Calculated properties

Compound & Space group & Method & Result \\
\hline
monoclinic CsSb$_2$F$_7$ & C2/c, No. 15 & r2SCAN meta-GGA & field gradient Vzz (Cs) 4.21 ×10²¹ V/m²; field gradient's asymmetry (Cs) 0.36; quadrupole coupling size (Cs) 0.349 MHz; highest NQR line (Cs) 0.074 MHz; field gradient Vzz (Sb) -35.2 ×10²¹ V/m²; field gradient's asymmetry (Sb) 0.19 \\
monoclinic Cs$_2$Au$_3$H$_6$ & C2/m, No. 12 & r2SCAN meta-GGA & field gradient Vzz (Cs) -4.09 ×10²¹ V/m²; field gradient's asymmetry (Cs) 0.45; quadrupole coupling size (Cs) 0.339 MHz; highest NQR line (Cs) 0.071 MHz \\